Simulation summary

- HfZrCoP (Pm, #6), 1/1 SL: DFT-PBE ΔHf -0.9 eV per atom
- niobium(IV) selenide (NbSe2), two-dimensional crystal, bilayer, 180° twist, Se on top of Se: PBE+D3(BJ) density of states within about 0.2 eV of the Fermi energy 0.888 states/eV per atom, interlayer binding energy Eb of the two sheets 0.400 J m⁻²
- Ga2SeS, two-dimensional crystal, two monolayers stacked with a 180° twist, sulfur over hollow sites: PBE+D3(BJ) calculated bandgap energy 1.7 eV
- YCu2SiGe (I4mm, #107): SevenNet-l3i5 (machine-learned potential) ΔHf -0.6 eV per atom